Simulation summary

Task: estimate the PET-OMAD-S (machine-learned potential) result for a neutral Sb vacancy in tetragonal yttrium nickel antimonide YNi4Sb2 (P4_2/mnm) (supercell size: 28 atoms, reference: pure elements).
Answer: formation energy 2.11 eV

Task: estimate the MACE-MPA-0 (machine-learned potential) result for a neutral Co-on-In antisite defect in cubic intermetallic ScCoCuIn (F-43m) (supercell size: 32 atoms, reference: pure elements).
Answer: formation energy 0.89 eV

Q: What does MACE-MPA-0 (machine-learned potential) give for a neutral Zr-on-Al antisite defect (site 1 of 2) in rhombohedral lead aluminum zirconium oxide PbAl2ZrO6 (R3) (supercell size: 70 atoms, reference: pure elements)?
A: The formation energy is -0.48 eV.

Task: estimate the PBEsol result for a neutral Zr-on-Ti antisite defect in triclinic zirconium titanium nitride Zr3TiN4 (P-1) (supercell size: 32 atoms, reference: pure elements) (remark: doubtful: it relaxed to a cell whose proportions differ from the given one's by over 8%).
Answer: formation energy -0.21 eV

Q: What does r2SCAN give for a neutral Cs vacancy (11-fold site) in tetragonal cesium cadmium bromide Cs3CdBr5 (I4/mcm) (supercell size: 36 atoms, reference: pure elements)?
A: The formation energy is 5.06 eV.

Q: What does r2SCAN+D3(BJ) give for a neutral S-on-In antisite (site 1 of 3) in In3Ga5Se6S2 (P3m1) (48-atom cell, from the pure elements)?
A: The formation energy is 2.55 eV.

Q: What does HSE06 give for a neutral Sb self-interstitial in cubic lanthanum antimonide La3Sb (Pm-3m) (Sb-rich limit, 32-atom supercell) (remark: doubtful: it includes the strain energy of another functional's geometry)?
A: The formation energy is 0.26 eV.

Q: What does r2SCAN give for a neutral Ru vacancy (next to 8 Ti) in tetragonal intermetallic Ti2Ru3Ga (P4/mmm) (supercell size: 24 atoms, reference: pure elements)?
A: The formation energy is 3.25 eV.

Q: What does PET-MAD-S 1.6 (machine-learned potential) give for a neutral Ir-on-Nb antisite defect in tetragonal intermetallic NbIr2Rh (P4/mmm) (supercell size: 32 atoms, reference: pure elements)?
A: The formation energy is 3.37 eV.

Task: estimate the r2SCAN result for a neutral Mn vacancy in monoclinic lithium manganese zirconium selenide Li2MnZrSe4 (P2/m) (supercell size: 32 atoms, reference: pure elements) (remark: not the ground state).
Answer: formation energy 2.36 eV

Q: What does BEEF-vdW give for a neutral As vacancy (5-fold site) in tetragonal lanthanum iridium gallium arsenide La2Ir4GaAs3 (P-4m2) (supercell size: 30 atoms, reference: pure elements) (remark: doubtful: it includes the strain energy of another functional's geometry)?
A: The formation energy is 2.51 eV.

Task: estimate the HSE06 result for a neutral Fe vacancy in BaFe2F8 (C2) (33-atom cell, from the pure elements) (remark: doubtful: it includes the strain energy of another functional's geometry).
Answer: formation energy 12.87 eV